Simulation summary

Ba2Mg2ScBi4 [C2/m] by HSE06 hybrid DFT -> calculated band gap 0.00 eV
Cl2Lu2Pb [R-3m], two-dimensional structure, 2 ML by HSE06+D3(BJ) -> calculated band gap 0.19 eV
Al3GaN2P2 [P3m1] by GAM -> calculated band gap 0.00 eV
Fe2Zr3Si4, (010) film, about 8 Å thick (on the ordered crystal's own axes), with Co for the outermost Fe by DFT (PBEsol) -> calculated band gap 0.00 eV
BiKPb(10-10) slab [P63mc], 16.1 Å thick film by MVS -> calculated band gap 0.00 eV
CN3Ti4 [P2/c] by HSEsol -> calculated band gap 0.00 eV
BInN2(110) slab [I-42d], 9.5 Å thick film by HSE06 hybrid DFT -> calculated band gap 1.95 eV
Ga4In2SeTe5 [Cm], two-dimensional structure, 1-layer slab by HISS -> calculated band gap 2.38 eV
Ag2AuIn2Pd2 [C2/m] by DFT (PBEsol) -> calculated band gap 0.00 eV
Au5Ag2In3 [C2/c] by HISS -> calculated band gap 0.00 eV
Hf2NbPd15Si3 [Cmmm] by DFT (PBEsol) -> calculated band gap 0.00 eV
europium dicarbide(100) slab [I4/mmm], 3.8 Å thick film by HISS (remark: doubtful) -> calculated band gap 1.41 eV
PRbS3(110) slab [Immm], 21.4 Å thick film by HSE06 hybrid DFT -> calculated band gap 3.01 eV
NiSc6Zn5(010) slab [Cmmm], 6.9 Å thick film by HISS -> calculated band gap 0.00 eV
CeNi2P2(100) slab [I4/mmm], 5.8 Å thick film by HSE06 hybrid DFT -> calculated band gap 0.00 eV
NbS5V [P21/m] by HSE06+D3(BJ) -> calculated band gap 0.00 eV
Mo3Ta(100) slab [C2/m], 7.9 Å thick film by HSE06 hybrid DFT -> calculated band gap 0.00 eV
MgO6Sc2Sn(10-10) slab [P-3m1], 8.7 Å thick film by HSE06 hybrid DFT -> calculated band gap 2.85 eV
Pb3SnSe4 [C2/m], (010) surface, 6.4 Å film by HISS+SOC -> calculated band gap 0.00 eV
ordered Sb2Se0.5Te2.5 [P2/m], two-dimensional structure, 2 ML by r2SCAN+D3(BJ) -> calculated band gap 0.57 eV
manganese aluminum(101) slab [P4/mmm], 6.4 Å thick film by HSE06 hybrid DFT -> calculated band gap 0.00 eV
Bi3AsSe2 [C2/c], (010) surface, 6.9 Å film by r2SCAN meta-GGA -> calculated band gap 0.00 eV
At6Cs2Po(111) slab [Fm-3m], 20.7 Å thick film by HSE06 hybrid DFT -> calculated band gap 1.77 eV
Al5Zn3 [R-3m] by HSE06 hybrid DFT -> calculated band gap 0.00 eV